Calculated properties

## amorphous SiO2 with 4.1 OH groups/nm², O atom (in a molecule with no bond to the surface; bonded to H and C; accepting an H bond from O, donating an H bond to O) of intact adsorbed BuOH, adsorbed at an areal density of 0.69/nm²
r²SCAN on r²SCAN+rVV10 geometries results
remark: one small patch, and a learned potential made the glass; the surface is metastable, as it has a lower form
Bader charge on O in the ground state: -1.21 e
O Bader charge (core-hole state, incl. hole charge): -0.92 e
gain in QTAIM electron population of the adsorbate due to the core hole (exaggerates the charge transfer): 0.12